Calculated properties

* MgCu2SnTe4 [I-42m], Nb substituting for Sn, 1 in 4: PBEsol (remark: doubtful: the moment doesn't fit the electron count, so bands are partly filled on this k-mesh) net magnetic moment of the simulation cell (spin only) 0.704 μ_B, largest on-site spin moment 0.544 μ_B
* Lu5Ir2 [C2/c], (110) surface, 11.6 Å film: vdW-DF2 N(E) within ~0.2 eV of EF 0.858 states/eV per atom
* In6P3AsSb2 [Pm]: CAM-B3LYP calculated largest energy gap near the Fermi level 2.628 eV, calculated occupied-unoccupied gap 2.628 eV
* PtNiCu2Al6 [Cm], (010)-oriented surface, 4.1 Å thin film: r2SCAN WF 4.69 eV
* Sc5RhGa4 [P4/mmm]: PBEsol lowest zone-centre optic mode frequency (negative when imaginary) 66.38 cm^-1
* In6N2AsPSb2 [Cm]: HSE06 calculated band gap Eg 0.00 eV
* NaHCN2 [Pbcm], point defect N_C^0, calculated in a cell of 40 atoms: LDA net magnetic moment of the simulation cell (spin only) 1 μ_B, largest on-site spin moment 0.580 μ_B
* VIr2 [I41/amd]: PET-OMat-S (machine-learned potential) shear modulus (VRH average) 147.6 GPa, E_VRH 378.6 GPa, C11 450.4 GPa, C12 224.0 GPa, C13 203.4 GPa, C33 452.9 GPa